optB88-vdW gives triclinic In3GaAl2P2As4 (P1) (remark: doubtful: it includes the strain energy of another functional's geometry) a formation energy referenced to the Cm phases of Ga2AlPAs2 and In2AlPAs2 of 3.964 meV/atom.